First-principles data

Task: estimate the r²SCAN+D4 result for SbCl₃F₂ (#82) (remark: or more).
Answer: hole mass in the lightest direction 50.00 mₑ and hole mass in the heaviest direction 50 mₑ

Q: What does r²SCAN+rVV10 give for Hg₃SbI₂Cl (#6)?
A: The hole mass in the lightest direction is 0.07 mₑ, the hole mass in the heaviest direction is 2.36 mₑ, the density-of-states mass of the holes is 0.58 mₑ, the holes' distance to the next band at their edge is 0.47 eV, the holes' least distance to the next band, among the states near their edge is 0.34 eV and the distance from the holes' edge to the other spin's is 0.00 eV.

Q: What does a calculation of effective masses (r²SCAN on HSE06's structure, without spin-orbit coupling) give for BaLa₄Ti₄O₁₅ (#158)?
A: The hole mass in the lightest direction is 5.28 mₑ, the hole mass in the heaviest direction is 7.61 mₑ, the density-of-states mass of the holes is 12.44 mₑ, the holes' distance to the next band at their edge is 0.04 eV, the holes' least distance to the next band, among the states near their edge is 0.00 eV and the distance from the holes' edge to the other spin's is 0.00 eV.

Q: What does r²SCAN+rVV10 give for Mg₂CdO₃ (#71)?
A: The hole mass in the lightest direction is 0.62 mₑ, the hole mass in the heaviest direction is 8.98 mₑ, the distance from the holes' edge to the other spin's is 0.00 eV and the holes' distance to the next band at their edge is 0.73 eV.